Computed values

## m-HfO2, magnesium substituting for hafnium neighboring sulfur substituting for oxygen (MgHf–SO), charge -1, spin 1/2, on the O site with 3 Hf at a mean 2.08 Å, about C1 symmetry, nucleus: Hf with 6 O at 2.04 to 2.23 Å and 1 S at 2.75 Å, 2.75 Å from the atom with the most spin
r2SCAN on HSE06 geometries results
remark: this charge is never the stable one
site spin magnetisation (Voronoi-cell integration): 0.048 electrons

## 4H-SiC, boron substituting for carbon neighboring interstitial fluorine (B_C–F_i), 4H polytype, charge -1, spin 1/2, on the quasi-cubic site of C, about Cs symmetry, nucleus: F with 3 Si at 1.88 to 1.93 Å and 1 B at 2.14 Å, part of the defect, 2.14 Å from the atom with the most spin
r2SCAN on HSE06 geometries results
remark: this charge is never the stable one
site spin magnetisation (Voronoi-cell integration): 0.105 electrons